Cs2K2Ta3BiO12 (Fmmm) | GGA-PBEsol (remark: doubtful: the cell and its end members may not have kept one structure) | energy of mixing from K4Ta3BiO12 and Cs4Ta3BiO12 in the Im-3m structure: 6.199 meV/atom